| Formula | Symmetry | Theory | Remark | Result |
|---|---|---|---|---|
| Ca2MgTe3 | P-3m1 | WC | - | orientationally averaged effective hole mass (harmonic average) 0.337 mₑ |
| Hf2PtNiGe2 | R3m | SCAN+rVV10 | - | orientationally averaged effective hole mass (harmonic average) 0.542 mₑ |
| ZrSnPtS6 | P3m1 | DFT-LDA | - | orientationally averaged effective hole mass (harmonic average) 1.331 mₑ |
| Zn2HgCdMg2Te6 | P2 | GGA-PBEsol | - | orientationally averaged effective hole mass (harmonic average) 0.334 mₑ; highest zone-center phonon frequency of the computed cell 265.4 cm-1; enthalpy of mixing ΔH_mix from the P2 end members MgCdZnTe3 and MgHgZnTe3 0.021 meV atom⁻¹ |
| NaLaOS | P4/nmm | GGA-PBEsol | - | orientationally averaged effective hole mass (harmonic average) 0.761 mₑ; Voigt–Reuss–Hill shear modulus 31.65 GPa; Young's modulus E in the Hill approximation 81.25 GPa; second-order elastic constant C11 130.3 GPa; second-order elastic constant C12 32.95 GPa |
| lithium silver gallium sulfide LiAgGa2S4 | I-42m | r2SCAN meta-GGA | doubtful | orientationally averaged effective hole mass (harmonic average) 0.969 mₑ |
| strontium lead fluoride SrPbF6 | P312 | MS2 | doubtful | orientationally averaged effective hole mass (harmonic average) 6.383 mₑ |
| Mg6S5Se | P-3m1 | r2SCAN meta-GGA | - | orientationally averaged effective hole mass (harmonic average) 0.549 mₑ |
| GaBNAs | P-6m2 | rev-vdW-DF2 | doubtful: the gap is so narrow that the bands may be inverted | orientationally averaged effective hole mass (harmonic average) 0.199 mₑ |
| lutetium aluminum tantalum oxide LuAlTa2O8 | P2/m | HLE17 | - | orientationally averaged effective hole mass (harmonic average) 2.368 mₑ |
| SnWO5 | Amm2 | r2SCAN meta-GGA | doubtful: the gap is so narrow that the bands may be inverted | orientationally averaged effective hole mass (harmonic average) 2.270 mₑ |
| ScInPbI6 | P312 | GGA-PBEsol | - | orientationally averaged effective hole mass (harmonic average) 1.320 mₑ; Voigt–Reuss–Hill shear modulus 4.80 GPa; Young's modulus E in the Hill approximation 13.01 GPa; second-order elastic constant C11 25.86 GPa; second-order elastic constant C12 17.34 GPa |